hybrid DFT (HSE06) run on alpha-quartz SiO2, N-Cu pair (N_{O}–Cu_{i}), charge +1, spin 1/2, about C1 symmetry, nucleus: O with 2 Si at 1.64 to 1.67 Å and 1 Cu at 2.20 Å, 2.2 Å from the atom with the most spin (remark: the sign means little, as η is near 1) finished: quadrupole coupling eQVzz/h of ¹⁷O = -4.76 MHz, field-gradient asymmetry η = 1
r2SCAN on HSE06 geometries run on baddeleyite-type HfO2, interstitial Co atom, charge 0, spin 1/2, about C1 symmetry, nucleus: O with 1 Co at 1.98 Å and 4 Hf at 2.17 to 2.32 Å, 1.98 Å from the atom with the most spin finished: quadrupole coupling eQVzz/h of ¹⁷O = -2.64 MHz, net spin on the atom (in its Voronoi cell) = -0.007 electrons
r2SCAN on HSE06 geometries run on theta-Al2O3, vacancy-vacancy pair (V_{Al}–V_{O}), charge +1, spin 1, on the Al site with 4 O at a mean 1.77 Å and the O site with 3 Al at a mean 1.83 Å, about C1 symmetry, nucleus: O with 2 Al at 1.89 to 1.90 Å, with the most spin finished: quadrupole coupling eQVzz/h of ¹⁷O = -14.9 MHz, net spin on the atom (in its Voronoi cell) = 0.870 electrons